{"formula": "Ti₂SiC", "sg": "P4/mmm", "xc": "MS1", "mean density of states in a window of roughly ±0.2 eV centred on EF [states/eV per atom]": 0.148}
{"formula": "NbVW₂", "sg": "F4̄3m", "xc": "LDA", "mean density of states in a window of roughly ±0.2 eV centred on EF [states/eV per atom]": 0.708, "average Fermi velocity [10⁵ m/s]": 6.478}
{"formula": "FeCo₂Ga", "sg": "Fm3̄m", "case": "(001) biaxial strain, ε = +1.6%", "xc": "HSE", "mean density of states in a window of roughly ±0.2 eV centred on EF [states/eV per atom]": 0.572, "spin polarization around the Fermi energy [%]": -57.58, "largest single-site spin moment (m_max) [μB]": 3.264, "total energy per atom referenced to zero strain [meV per atom]": 3.202, "mean in-plane normal stress in the tension-positive convention [GPa]": 3.800}
{"formula": "Ga3NAs2", "sg": "P3m1", "xc": "rev-vdW-DF2", "mean density of states in a window of roughly ±0.2 eV centred on EF [states/eV per atom]": 0.100}
{"formula": "TaNb2Mo5", "sg": "I4/mmm", "case": "-0.5% biaxial strain in the (001) plane", "xc": "rev-vdW-DF2", "mean density of states in a window of roughly ±0.2 eV centred on EF [states/eV per atom]": 0.539, "total energy per atom referenced to zero strain [meV per atom]": 1.124, "mean in-plane normal stress in the tension-positive convention [GPa]": -2.253}
{"formula": "W₂SiGe", "sg": "P2/m", "xc": "r2SCAN+SOC", "mean density of states in a window of roughly ±0.2 eV centred on EF [states/eV per atom]": 0.614, "average Fermi velocity [10⁵ m/s]": 6.665}
{"formula": "CaPd₂PSi", "sg": "I4mm", "xc": "HSE", "mean density of states in a window of roughly ±0.2 eV centred on EF [states/eV per atom]": 0.320}
{"formula": "ZrIn₂Ga", "sg": "I4/mmm", "case": "external pressure of 0.5 GPa", "xc": "r2SCAN-L", "mean density of states in a window of roughly ±0.2 eV centred on EF [states/eV per atom]": 0.301, "average Fermi velocity [10⁵ m/s]": 7.316}
{"formula": "Hf₂PdPt₃", "sg": "P4mm", "case": "in the unit cell of Hf₂PdAu₃", "xc": "LDA", "mean density of states in a window of roughly ±0.2 eV centred on EF [states/eV per atom]": 0.562}
{"formula": "SrAg₂Zn₂", "sg": "I4/mmm", "xc": "LDA (VWN)", "mean density of states in a window of roughly ±0.2 eV centred on EF [states/eV per atom]": 0.461}
{"formula": "Al2NP", "sg": "P-4m2", "case": "-1.6% uniaxial strain along [100]", "xc": "LDA", "remark": "doubtful: the average over energy may be far from the value at the Fermi level itself, and can even change the other way", "mean density of states in a window of roughly ±0.2 eV centred on EF [states/eV per atom]": 0.131}
{"formula": "AuAs", "sg": "Imma", "case": "on the lattice of AuP", "xc": "r²SCAN", "mean density of states in a window of roughly ±0.2 eV centred on EF [states/eV per atom]": 0.014}
{"formula": "CaNiPdSi2", "sg": "I-4m2", "xc": "r²SCAN", "mean density of states in a window of roughly ±0.2 eV centred on EF [states/eV per atom]": 0.539}
{"formula": "BaIrSiO₆", "sg": "P312", "case": "uniaxial strain ∥ [112̄0]: -2%", "xc": "r2SCAN+rVV10", "mean density of states in a window of roughly ±0.2 eV centred on EF [states/eV per atom]": 0.202, "spin polarization around the Fermi energy [%]": 64.98, "largest single-site spin moment (m_max) [μB]": 1.252, "total energy per atom referenced to zero strain [meV per atom]": 2.662, "uniaxial normal stress (compression negative) [GPa]": -3.065}
{"formula": "Sc₂C", "sg": "P3̄m1", "xc": "revTPSS", "mean density of states in a window of roughly ±0.2 eV centred on EF [states/eV per atom]": 0.851, "average Fermi velocity [10⁵ m/s]": 2.123}
{"formula": "W₃Ta", "sg": "Pm3̄n", "xc": "OFR2", "mean density of states in a window of roughly ±0.2 eV centred on EF [states/eV per atom]": 0.723}
{"formula": "NbVMo₂", "sg": "P4/mmm", "xc": "OFR2", "mean density of states in a window of roughly ±0.2 eV centred on EF [states/eV per atom]": 0.674, "average Fermi velocity [10⁵ m/s]": 6.463}
{"formula": "LaAuGa₆", "sg": "P4/mmm", "case": "external pressure of 20 GPa", "xc": "TM", "remark": "doubtful: the cell isn't fully relaxed", "mean density of states in a window of roughly ±0.2 eV centred on EF [states/eV per atom]": 0.234}
{"formula": "LaIrNi", "sg": "Imma", "xc": "r²SCAN", "mean density of states in a window of roughly ±0.2 eV centred on EF [states/eV per atom]": 0.658, "orientationally averaged unscreened plasma frequency [eV]": 3.475, "direction-averaged ρλ [10⁻¹⁶ Ω m²]": 14.85}
{"formula": "TiAg2In", "sg": "P2/m", "xc": "HSE", "mean density of states in a window of roughly ±0.2 eV centred on EF [states/eV per atom]": 0.467, "average Fermi velocity [10⁵ m/s]": 4.165}
{"formula": "CaCuZnAl", "sg": "R3m", "xc": "MS2", "mean density of states in a window of roughly ±0.2 eV centred on EF [states/eV per atom]": 0.410, "average Fermi velocity [10⁵ m/s]": 6.906}
{"formula": "Ta₄Mo₅", "sg": "P3̄m1", "xc": "AM05", "mean density of states in a window of roughly ±0.2 eV centred on EF [states/eV per atom]": 0.546}
{"formula": "Au₃AgZn₄", "sg": "R3̄m", "case": "shear strain of +3.38% between the [0001] and [112̄0] directions", "xc": "LDA", "mean density of states in a window of roughly ±0.2 eV centred on EF [states/eV per atom]": 0.240}
{"formula": "VNbWC₃", "sg": "I4mm", "case": "+1.5% [100] uniaxial strain, lateral dimensions fixed", "xc": "vdW-DF-C09", "mean density of states in a window of roughly ±0.2 eV centred on EF [states/eV per atom]": 0.478}